DFT results

beta-trisilicon tetranitride, C$_{i}$ center, spin-polarized, total moment 0 μB at charge state +2 and 1 μB at charge state +1; DD-r2SCAN + one-dimensional multiphonon theory with HSE06 coupling (remark: such values missed their lab check badly, and real capture can be far faster); direct multiphonon hole capture cross-section at room temperature, charge state +1: 5.6e-19 cm²
m-hafnium(IV) oxide, Au$_{Hf}$ center, spin-polarized, total moment 0 μB at charge state -1 and 1 μB at charge state -2; HISS + one-dimensional multiphonon theory with HSE06 coupling (remark: other routes probably dominate; depends on where the coupling is taken; such values missed their lab check badly, and real capture can be far faster); direct nonradiative multiphonon electron capture cross section at room temperature, initial charge state -1: 8.6e-21 cm²
4H-SiC (P63mc), Mo on Si's site, on the quasi-cubic site of Si, net spin 2 μB at charge 0 and 3 μB at charge -1; HISS + one-dimensional multiphonon theory with HSE06 coupling (remark: the spin is unsure; depends on where the coupling is taken; such values missed their lab check badly, and real capture can be far faster); direct nonradiative multiphonon electron capture cross section at room temperature, initial charge state 0: 5.9e-15 cm²
elemental silicon-I, Au$_{Si}$ center, spin-polarized, total moment 1 μB at charge state 0 and 0 μB at charge state -1; DD-r2SCAN + one-dimensional multiphonon theory with HSE06 coupling (remark: the spin is unsure; the carrier changes its orbital on the way; from an extrapolated curve; such values missed their lab check badly, and real capture can be far faster); direct nonradiative multiphonon electron capture cross section at room temperature, initial charge state 0: 1.5e-21 cm²
wurtzite gallium mononitride, Ge$_{N}$ center, spin-polarized, total moment 2 μB at charge state +1 and 1 μB at charge state 0; HSE06 + one-dimensional multiphonon theory (remark: from an extrapolated curve; other routes probably dominate; depends on where the coupling is taken; such values missed their lab check badly, and real capture can be far faster); direct nonradiative multiphonon electron capture cross section at room temperature, initial charge state +1: 3e-23 cm²; direct nonradiative multiphonon electron capture cross section at T = 150 K, initial charge state +1: 6.8e-24 cm²; direct nonradiative multiphonon electron capture cross section at T = 450 K, initial charge state +1: 2e-22 cm²; electron capture coefficient C$_{n}$ at room temperature by direct multiphonon capture, initial charge state +1: 7.9e-16 cm³/s; E$_{a}$ of the electron capture cross section around 300 K, defect initially in charge state +1: 0.10 eV